{"compound": "SmO", "space_group": "P63/mmc", "system": "at 12 GPa", "method": "r²SCAN", "net magnetic moment [μB/atom]": 3.0}
{"compound": "NiBrI", "space_group": "R3m", "method": "LDA", "net magnetic moment [μB/atom]": 0.0}
{"compound": "TaCuRbN2", "space_group": "P-4m2", "method": "vdW-DF-cx", "volume [Å³/atom]": 18}
{"compound": "MnFeB8", "space_group": "P2/m", "method": "GGA-PBEsol", "volume [Å³/atom]": 7}